Computed values

DFT-r2SCAN gives a (010) slab of InAl2N3 in No. 36 a surface energy of 2.02 J/m².
DD-RSH-CAM with spin-orbit coupling predicts that YAB (YAl3(BO3)4) in R32 has a theoretical excess of the least direct gap over the band gap by DD-RSH-CAM of 0.03 eV.
r²SCAN+rVV10 gives a (001) slab of tarapacaite (potassium chromate(VI)) (nonmagnetic calculation) a surface energy of 0.36 J/m².
DFT-r2SCAN gives KBeAsO4 in No. 82 an energy of formation of -2.09 eV per atom.
DFT-r2SCAN predicts that Be15CoS16 in No. 217 has a volume of 14.7 Å³ per atom.
DFT-r2SCAN predicts that ordered Hf0.5Zr1.5N in No. 164 (remark: the magnetic order is undecided) has a largest atomic moment of 0.06 μB, a magnetisation of 0.09 T and a size of the spin polarisation at Fermi level of 20 %.
DFT-r2SCAN gives TaFePd6 in No. 123 an elongation of the equilibrium shape of 1.02, a flatness of the equilibrium shape of 1, a mean surface energy of the equilibrium shape of 1.91 J/m², a formation energy of a 5 nm particle of -0.124 eV per atom and a sphericity of the equilibrium shape of 0.95.
DD-RSH-CAM with spin-orbit coupling predicts that Ag2In2Te3S in C2 has a theoretical excess of the least direct gap over the band gap by DD-RSH-CAM of 0.00 eV.
DFT-r2SCAN gives InTi4N3 in No. 194 an energy of formation of -1.59 eV per atom.
DFT-r2SCAN gives Ti2CoNi in No. 123 a density of 6.63 g/cm³, an energy above competing phases of 40 meV/atom, a cohesive energy of 5.03 eV/atom and a states at Fermi level of 0.87 per eV per atom.
DFT-r2SCAN gives HfZr3O in No. 148 a volume of 18.9 Å³ per atom.
DFT-r2SCAN predicts that YCuTe2 in No. 156 has a net moment of 0.00 μB per atom.
DFT-r2SCAN gives MnRhSi in No. 62 a net moment of 1.28 μB per atom.
DFT-r2SCAN predicts that Ti16Ge4CN7 in No. 6 (nonmagnetic calculation) has a volume of 12.4 Å³ per atom.
r²SCAN+rVV10 gives ordered In1.5Al0.5O3 in No. 148 a density of 6.61 g/cm³, an energy above competing phases of 24 meV/atom and a cohesive energy of 5.11 eV/atom.
DFT-r2SCAN gives lutetium molybdate in No. 15 a net moment of 0.00 μB per atom.
the study of a defect (r²SCAN, against HSE06's band edges, with one trapped carrier's self-interaction removed) predicts that the point defect Cl_{i} in Sr3Ga4O9 in No. 2 has a defect's formation energy in mid-gap, under the growth that favours it of 1.62 eV and an interstitial's formation energy in mid-gap, from its element of -0.22 eV.
DFT-r2SCAN gives SrRhBi2 in Immm a volume of 27.5 Å³ per atom.
DFT-r2SCAN gives ErBiO3 in No. 161 a density of 9.11 g/cm³ and an energy above competing phases of 42 meV/atom.
DFT-HSE06 predicts that K2Cu2SnTe4 in Fmm2 has a theoretical least direct gap of 0.84 eV and a theoretical band gap with spin-orbit coupling of 0.69 eV.
r²SCAN, without spin-orbit coupling, over all directions predicts that Al10Ge2O19 in No. 36 has a mean electron mass of 0.72 electron masses.
r²SCAN+rVV10 predicts that NdAg3Te3 in No. 148 has a bulk modulus of 42 GPa.
DFT-r2SCAN predicts that Sc4SbTe3 in P63/mmc has a density of 5.50 g/cm³, an energy above competing phases of -6 meV/atom, a cohesive energy of 4.50 eV/atom and a states at Fermi level of 0.53 per eV per atom.
HSE06+D3 predicts that TiTe7S16 in No. 166 has a volume of 22.8 Å³ per atom.